Ag₂ZrS₃ (Cc) / HSE06 / computed electronic band gap: 1.49 eV
KC₂O₂N₅ (P-1) / HSE06 / computed electronic band gap: 3.43 eV